First-principles data

When the reaction SiH3(NiPr2) → SiH2(NiPr2)* + H* (SiH3(NiPr2) = (diisopropylamino)silane) at a full inhibitor layer of (dimethylamino)trimethylsilane (bound by SiMe3(NMe2) → SiC5H14N* + ½ H2; 2.0 per nm²) on clean tungsten (110) surface (1.48 nm² cell, gas at 10 Pa) is calculated with transition-state theory on r2SCAN+rVV10 (remark: not checked against measurements; an unconfirmed saddle; other bonds change too; the inhibitors move aside, over an unknown barrier; with estimated vibrations), the log10 of the reverse rate constant in s⁻¹ (250 °C) is 3.5.

We ran transition-state theory on rev-vdW-DF2//r2SCAN+rVV10 on the reaction Ru(chd)(CO)3 → C9H7O3Ru* + H* (by C-H scission; Ru(chd)(CO)3 = tricarbonyl(1,3-cyclohexadiene)ruthenium) at a full inhibitor layer of butanethiol (bound by BuSH → C4H9S* + ½ H2; 5.7 per nm²), less one molecule per cell, on clean ruthenium (0001) surface (1.57 nm² cell, gas at 10 Pa) (remark: not checked against measurements; a product has no bond to the surface, and might desorb; an unconfirmed saddle; with estimated vibrations) and found that its log10 of the reverse rate constant in s⁻¹ (250 °C) is 8.8.

When the reaction WF6 → WF5* + F* at a full inhibitor layer of aniline (bound by aniline → C6H6N* + ½ H2; 4.5 per nm²), less one molecule per cell, on bare TiN(100) (1.78 nm² cell, gas at 10 Pa) is calculated with transition-state theory on rev-vdW-DF2//r2SCAN+rVV10 (remark: not checked against measurements; from a constrained structure, not a true saddle; the rate leaves out the wait in a deeper state, so may be far too fast; the top may be a constrained point on the way into the layer; with estimated vibrations), the log10 of the reverse rate constant in s⁻¹ (400 °C) is -6.3 and the log10 of the reaction probability per collision (400 °C) is -2.4.

We ran transition-state theory on HSE06-D3(BJ)//r2SCAN+rVV10 on the reaction O-H* + MoF6 → O-MoF5* + HF at a full inhibitor layer of bis(dimethylamino)dimethylsilane (bound by SiMe2(NMe2)2 + H* → SiC4H12N* + C2H7N; 2.1 per nm²), less one molecule per cell, on amorphous SiO2 film surface with an areal OH density of 4.1/nm² (1.45 nm² cell, gas at 10 Pa) (remark: not checked against measurements; one patch of a glass that a learned potential made; the reference layer relaxed to a lower form; the slab has a lower form; with estimated vibrations) and found that its log10 of the reverse rate constant in s⁻¹ (400 °C) is 5.5 and its log10 of the reaction probability per collision (400 °C) is -9.4.